{"formula": "single oxygen vacancy near the interface between (100)-oriented orthorhombic Hf0.5Zr0.5O2 and the amorphous SiO2 beneath it", "case": "4.6 Å into the amorphous SiO2 from interface 2, at a site bonded to 2 Si", "xc": "r2SCAN", "remark": "one site in one model; not converged with the cell's size; the same calculation in HSE06 missed its lab check", "position of the +2/0 level above the valence-band top of orthorhombic Hf0.5Zr0.5O2 [eV]": 1.34}